Computed values

* amorphous In-Ga-Zn oxide (In:Ga:Zn = 3:2:1), Ga atom (bonded to 6 O; to 5 O without the defect; 2.46 Å from the defect) at interstitial H (charge -1; as a hydroxyl; nearest metals Zn at 2.4 Å, Ga at 2.4 Å, Ga at 2.5 Å, Ga at 2.7 Å and In at 2.9 Å): LAK on r²SCAN geometries (remark: such values missed their lab check; a learned potential made the glass; metals trap two of the electrons, and in HSE06 such forms are almost never as stable as charge +1; includes a lasting rearrangement of the glass) quadrupole interaction constant C_Q of the ⁷¹Ga nucleus 4.2 MHz
* amorphous Ga-Zn oxide (Ga:Zn = 5:1), Ga atom (neighbours O at 1.79, 1.83 and 1.83 Å; H at 1.59 Å; nearest metal Ga at 3.08 Å; 1.59 Å from the defect) at an O vacancy with two H 2.7 and 4.2 Å away (charge +2; as one H on metal and a hydroxyl; the missing O was bonded to 3 Ga; the metals nearest to the vacant site are Ga at 2.0 Å, Ga at 2.1 Å, Ga at 2.4 Å, Ga at 2.8 Å and Ga at 3.4 Å): HSE06 on r²SCAN geometries (remark: such values missed their lab check; a learned potential made the glass) quadrupole interaction constant C_Q of the ⁷¹Ga nucleus 13.9 MHz, electric field gradient asymmetry parameter 0.50
* a-InGaO (In:Ga = 1:5), Ga atom (bonded to 5 O at 1.90 to 2.03 Å) (the lower in coupling of 2 such), undefected host, quenched structure no. 3: HSE06 on r²SCAN geometries (remark: such values missed their lab check; a learned potential made the glass) quadrupole interaction constant C_Q of the ⁷¹Ga nucleus -18.1 MHz
* amorphous Ga-Zn oxide (Ga:Zn = 1:1), Ga atom (bonded to 5 O at 1.83 to 2.08 Å), defect-free, quenched sample 8: r2SCAN (remark: such values missed their lab check; a learned potential made the glass) quadrupole interaction constant C_Q of the ⁷¹Ga nucleus -21.3 MHz, electric field gradient asymmetry parameter 0.68
* non-crystalline In–Ga–Zn oxide with [In]:[Ga]:[Zn] = 1:4:1, Ga atom (bonded to 4 O at 1.82 to 1.88 Å) (the lower in coupling of 2 such), undefected host, quenched structure no. 8: HSE06 on r²SCAN geometries (remark: such values missed their lab check; a learned potential made the glass) quadrupole interaction constant C_Q of the ⁷¹Ga nucleus 11.7 MHz
* amorphous-phase Ga2O3, Ga atom (bonded to 4 O; 3.12 Å from the defect) at an O vacancy (charge 0; the missing O was bonded to 3 Ga; nearest metals Ga at 1.4 Å, Ga at 1.6 Å, Ga at 2.3 Å, Ga at 3.1 Å and Ga at 3.6 Å): HSE06 on r²SCAN geometries (remark: such values missed their lab check; a learned potential made the glass) quadrupole interaction constant C_Q of the ⁷¹Ga nucleus -14.9 MHz
* amorphous Ga-Zn oxide (Ga:Zn = 2:1), Ga atom (bonded to 4 O; 3.33 Å from the defect) at interstitial H (charge -1; as a hydroxyl; nearest metals Ga at 2.5 Å, Zn at 2.5 Å, Ga at 2.5 Å, Ga at 2.7 Å and Ga at 2.8 Å): LAK on r²SCAN geometries (remark: such values missed their lab check; a learned potential made the glass; metals trap two of the electrons) quadrupole interaction constant C_Q of the ⁷¹Ga nucleus -7.4 MHz
* amorphous-phase InGaZnO4, Ga atom (bonded to 4 O; 2.96 Å from the defect) at an O vacancy with one H 3.5 Å away (charge -1; as H on metal; the missing O was bonded to 3 In and 1 Ga; the metals nearest to the vacant site are In at 1.6 Å, In at 1.8 Å, In at 2.2 Å, Zn at 3.5 Å and Ga at 3.6 Å): LAK on r²SCAN geometries (remark: such values missed their lab check; a learned potential made the glass; metals trap two of the electrons, and in HSE06 such forms are almost never as stable as charge +1) quadrupole interaction constant C_Q of the ⁷¹Ga nucleus 21.2 MHz
* a-InGaO (In:Ga = 2:1), Ga atom (bonded to 4 O; to 5 O without the defect; 2.14 Å from the defect) at an O vacancy (charge +2; the missing O was bonded to 1 In and 2 Ga; nearest metals Ga at 2.1 Å, Ga at 2.2 Å, In at 2.3 Å, Ga at 3.2 Å and In at 3.5 Å): HSE06 on r²SCAN geometries (remark: such values missed their lab check; a learned potential made the glass; the sign means little, as η is near 1) quadrupole interaction constant C_Q of the ⁷¹Ga nucleus -20.7 MHz
* amorphous Ga-Zn oxide (Ga:Zn = 1:2), Ga atom (bonded to 5 O; 3.47 Å from the defect) at an O vacancy (charge +2; the missing O was bonded to 4 Zn; nearest metals Zn at 2.4 Å, Zn at 2.5 Å, Zn at 2.7 Å, Zn at 2.8 Å and Zn at 3.2 Å): HSE06 on r²SCAN geometries (remark: such values missed their lab check; a learned potential made the glass; the sign means little, as η is near 1) quadrupole interaction constant C_Q of the ⁷¹Ga nucleus 19.0 MHz
* non-crystalline In–Ga–Zn oxide with [In]:[Ga]:[Zn] = 2:3:1, Ga atom (bonded to 4 O at 1.79 to 1.95 Å), undefected host, quenched structure no. 8: HSE06 on r²SCAN geometries (remark: such values missed their lab check; a learned potential made the glass) quadrupole interaction constant C_Q of the ⁷¹Ga nucleus -31.3 MHz